When the reaction HfCl4 → HfCl3* + Cl* at a full inhibitor layer of 2,2,6,6-tetramethyl-3,5-heptanedione (enol) (bound by Hthd → C11H19O2* + ½ H2; 1.9 per nm²), less one molecule per cell, on clean (0001) facet of Ru (simulation cell cross-section 1.57 nm²) is calculated with r2SCAN+rVV10, the TS bond length of the reacting Hf–Cl pair is 3.08 Å, the TS bond length of the reacting Hf–Ru pair is 2.92 Å and the TS bond length of the reacting Cl–Ru pair is 2.44 Å.